When a gain peak (mostly the N-H stretch of hydrogen-bonded NH bonded to two Si) in the infrared difference spectrum (after less before, reacting groups only, field normal to the surface, 20 cm-1 line width) of the step N-H* + SiMe3(NMe2) → N-SiMe2(NMe2)* + CH4 on (0001)-oriented β-Si3N4 with 6.0 NH2 and 6.0 NH surface species per nm² (1.5 nm² supercell) is calculated with r2SCAN+rVV10 (remark: such values missed their lab check in r2SCAN+rVV10; the product may have lower forms), the band position (harmonic approximation) is 3326 cm⁻¹. We ran rev-vdW-DF2 on the band of the antisymmetric C-H stretch of CH3 bonded to O (4 modes per cell) at the reacting site after the step O-H* + Si(nPr)(OMe)3 → O-Si(nPr)(OMe)2* + MeOH on α-cristobalite SiO2(101) with 4.9 single silanols per nm² (1.6 nm² cell) (remark: such values missed their lab check in r2SCAN+rVV10; the product may have lower forms) and found that its intensity-weighted band centre (harmonic) is 3022 cm⁻¹.